{"compound": "α-cristobalite SiO2(101) slab bearing 4.9 single silanols (≡Si-OH) per square nanometer of surface", "system": "band of the O-H stretch of hydrogen-bonded OH2 bonded to La (one mode per cell) at the reacting site after the step La-O-H* + Hf(NMe2)4 → La-O-Hf(NMe2)3* + HNMe2 (earlier: LaCp3 binds at O-H and loses Cp as CpH, then H2O replaces the grafted group's Cp with OH, releasing CpH (twice)), 1.6 nm² cell", "method": "PBEsol", "remark": "such values missed their lab check in r2SCAN+rVV10; another conformer than in r2SCAN+rVV10; other bonds also changed, which the equation doesn't show; the product may have lower forms", "harmonic wavenumber [cm-1]": 2867}